CHC(O)CC(O)O* + O* -> CC(O)CC(O)O* + OH* on Ir (100)
functional: rev-vdW-DF2
remark: this method missed its lab check; a lower minimum lies just before the saddle
E_act vs. separately adsorbed reactants: 0.70 eV

wurtzite AlN [P63mc], Zr at the Al position adjacent to Zr at the Al position, charge +1, spin 1/2, about Cs symmetry, nucleus: Al with 4 N at 1.88 to 1.89 Å, 3.19 Å from the atom with the most spin, mean of 2 alike
functional: HSE06
remark: the isotropic part lacks core polarization
isotropic hyperfine parameter a for ²⁷Al: 11.3 MHz
²⁷Al anisotropic hyperfine constant b (A∥ = a + 2b): 0.66 MHz

Si(100)-2×1 fully terminated by H–Si–Si–H dimers, reaction Si-H* + P(NMe2)3 → Si-P(NMe2)2* + HNMe2 (ligand exchange on a hydrogen-ended surface), periodic cell with a 1.18 nm² cross section
functional: r²SCAN+rVV10
outward dipole moment of the cell at the transition state relative to the unreacted surface: 1.04 e Å
Hirshfeld charge on the reacting Si atom in the transition state: -0.06 e
Hirshfeld charge on the reacting H atom in the transition state: 0.08 e
Hirshfeld charge on the reacting P atom in the transition state: 0.28 e
Hirshfeld charge on the reacting N atom in the transition state: -0.09 e

H3O⁺-assisted cleavage of the Mo–O bond by HF in water for the MoO2(OH)-OMoO2OH cluster model of MoO3, 1 M pre-complexed etchant, +3 explicit H2O, new metal-ligand bond forms first
functional: PBE0-D3(BJ)/SMD//B3LYP-D4
remark: this method missed its lab check; no saddle was found, so a constrained structure stands in for it; includes the metal's uptake of water; the metal may hold too few waters; forms with a further bridge, which can be much lower, were left out
Gibbs free energy of TS3 (Mo-O bond cleavage) relative to the separated reactants at 25 °C: 38.4 kJ mol⁻¹

NiAl [Pm-3m], vacancy-mediated migration of K, on the Al sublattice, in a pair with one Al vacancy
functional: r²SCAN
remark: not checked against measurements; activation energies built on it missed their lab check
3D migration barrier: 2.68 eV
maximum saddle-point energy of the dopant-moving jumps, with the lowest dopant–vacancy pair as zero: 2.68 eV

HfZrO4 [Pc], La on Zr's site next to Ta on Hf's site, polar orthorhombic phase, Hf and Zr in alternate (001) planes, charge +1, spin 1/2, about C1 symmetry, nucleus: Zr with 7 O at 2.02 to 2.27 Å, 2.12 Å from the atom with the most spin
functional: HSE06
remark: a lower, rearranged state exists
⁹¹Zr quadrupole coupling constant C_Q: 40.1 MHz
EFG asymmetry parameter η: 0.76
net unpaired spin inside the atomic Voronoi polyhedron: -0.013 electrons
s-projected spin magnetization within the atom's PAW sphere: -0.003 electrons
N_d↑ − N_d↓ in the atom's PAW sphere: -0.010 electrons

pseudomorphic Si0.5Ge0.5/Si(001), Ge atom (bonded to 1 Si at 2.42 Å and 2 Ge at 2.48 to 2.53 Å; 2.0 Å from the defect's centre; 1.8 Å into the Si0.5Ge0.5 from the interface) at a Si vacancy (charge -2; 0.7 Å into the Si0.5Ge0.5 from the interface) in a stack
functional: HSE06 ΔSCF
remark: atoms' shifts narrowly missed their lab check; one small model of the interface; not converged with the cell's size
Ge 2p binding energy shift with respect to the same atom without the defect: -1.06 eV

bare GaN(10-10), surface Ga atom (bonded to 3 N, and to O of the adsorbate; level with the adsorbate-free surface's top heavy atom; Ga-N 1.91 to 1.98 Å, Ga-adsorbate O 1.87 Å) beside reacted hexafluoroacetylacetone (enol) (split into C5HF6O2 (on Ga and N) and H (on N)), coverage 1.01 per nm²
functional: HSE06 ΔSCF on r²SCAN+rVV10 geometries
remark: its lab check passed, but had no case like this; its calibration, in a metal, may not carry over; other products may be lower
Ga 2p3/2 binding energy (referenced to the vacuum level of the adsorbate-free surface, calibrated to one measured line): 1122.32 eV

reaction Mo(CH2CHCH2)Cp(CO)2* + O* → Mo(CH2CHCH2)(CO)2* + cyclo[CH(O)CHCHCHCH]* on Mo(111)
functional: r²SCAN+rVV10//rev-vdW-DF2
remark: the same calculation in rev-vdW-DF2 missed its lab check; the barrier may be far too high, as the path may not begin at the reactant's lowest pose; only an estimate, as no saddle converged
E_act vs. separately adsorbed reactants: 2.14 eV

diamond-cubic Ge [Fd-3m], Co in an interstitial position, within the relaxation time approximation at 300 K, 1 × 10^20 defects per cm^3, each with charge +1 and 2 unpaired electrons, no scattering by free carriers
functional: HSE06 (partly with r²SCAN force constants) + T-matrix and Boltzmann transport
remark: the same calculation in r2SCAN missed its lab check on dopants that give free carriers; leaves out scattering by the defect's spin or reorientation
frequency at which the cumulative κ_L reaches 50% of its total: 1.3 THz
MFP below which phonons contribute 50% of the lattice thermal conductivity: 620 nm

reaction IrCl(CO)3* → Ir(CO)3* + Cl* on Si-terminated IrSi(011) (axes b < a < c) precovered with 19.1 Ir per nm², simulation cell of 1.57 nm² in the surface plane
functional: rev-vdW-DF2
remark: this method missed its lab check on clean surfaces' barriers
TS energy vs. gas-phase reactant: -3.45 eV

CuAu-ordered Ga0.5Al0.5As [P-4m2], Rh at the Al position, atomically ordered alloy
functional: DD-RSH-CAM
remark: less sure for a partly filled d or f shell; a charge may not be stable
(2+/+) double donor level above the valence band: 0.17 eV
(2+/+) double donor level below the conduction band: 1.85 eV
(-/2-) double acceptor level above the valence band: 1.84 eV
(-/2-) double acceptor level below the conduction band: 0.17 eV